Simulation summary

## stannite Ag2CdGeSe4 (I-42m), Ni substituting for Ag, 1 in 10
r2SCAN results
calculated gap between filled and empty levels: 0.000 eV

## FeVO₄-IV(001), t_film = 9.5 Å
LDA results
remark: not the ground state
work function: 6.5 eV